Computed values

Within LDA, Al substituting for B in a sheet of AgBSe2 (1 in 8) (remark: doubtful) is found to have an electron affinity of 4.02 eV. the (11-20) MgPb3S4 surface (R-3m) (slab thickness = 6.1 Å) was studied in HSE06, where its electron affinity equals 4.10 eV. the (100) ordered In0.8Al0.2P0.2Sb0.8 surface (Imm2) (slab thickness = 6.7 Å) was studied in HISS (remark: doubtful: this k-mesh is coarse for a metal), where its electron affinity equals 4.38 eV. the (11-20) ordered Mg0.25Cd0.5Zn0.25S surface (R3m) (slab thickness = 8.0 Å) was studied in HISS, where its electron affinity equals 3.51 eV. the (100) RbTl2F7 surface (Cmmm) (slab thickness = 13.8 Å) was studied in N12, where its electron affinity equals 6.30 eV. Within HSE12s, a (010) film of SrNiF4 (about 7 Å thick (on the ordered crystal's own axes)) (remark: not the ground state) is found to have an electron affinity of 1.60 eV. Within rVV10, a sheet of VTeSe4 (P-1) (1 layer) is found to have an electron affinity of 5.03 eV. the (010) SrScAgSeTe2 surface (Cmcm) (slab thickness = 14.1 Å) was studied in HSE06, where its electron affinity equals 2.11 eV. The (10-10) surface of CsKNa2Te2 (P-3m1) (18.5 Å film) was studied in HSE06, where its electron affinity equals 2.49 eV. Within rVV10, a sheet of In7GaSe8 (Cm) (1 layer) is found to have an electron affinity of 4.73 eV. The (110) surface of LiCl (F-43m) (7.7 Å film) was studied in LDA, where its electron affinity equals 1.97 eV. Within r2SCAN+rVV10, a 2D sheet of CrSeI (P21/m) (2L) is found to have an electron affinity of 4.52 eV.